compound  system  method  remark  result
one Sn atom on free-standing pristine monolayer GaSe  where it lands, in a periodic sheet of 64 atoms  HSE06+rVV10 on r2SCAN+rVV10 geometries  -  highest occupied level relative to vacuum on the atom side -4.53 eV; ε_LUMO relative to E_vac on the atom's side -3.57 eV
gas-phase reaction CrO2(OEt)2 → CrO2(OEt) + OEt  -  a collision-limit estimate on PBE0-D3(BJ)  not checked against measurements  log₁₀ of the upper-bound high-pressure-limit rate coefficient in s⁻¹ at 200 °C -9.6; log₁₀ of the upper-bound high-pressure-limit rate coefficient in s⁻¹ at 300 °C -4.3; log₁₀ of the upper-bound high-pressure-limit rate coefficient in s⁻¹ at 400 °C -0.6